crystal; symmetry; system; method; elastic strain energy [meV per atom]; average of the two in-plane principal stresses (tension taken as positive) [GPa]
ordered Sn0.2Si0.8C; Imm2; -1% biaxial strain in the (001) plane; MACE-MPA-0 (machine-learned potential); 2.366; -3.292